AlInNa$_2$ (space group F$\bar{4}$3m, cubic), keeping the Na$_2$InGa lattice / DFT-PBEsol / bulk modulus B$_0$: 31 GPa
Pt$_3$VSSe$_7$ (space group P3m1, trigonal) / DFT (LDA) / average volume per atom: 19.6 Å³/atom